Formula; Space group; Theory; Remark; ΔH_mix relative to ZnSe (F-43m) and BeSe (F-43m) [meV atom⁻¹]
BeSe2Zn; P-4m2, No. 115; HISS; doubtful: it includes the strain energy of another functional's geometry; 31.09
BeSe4Zn3; P-43m, No. 215; DFT-HSE06; doubtful: it includes the strain energy of another functional's geometry; 19.05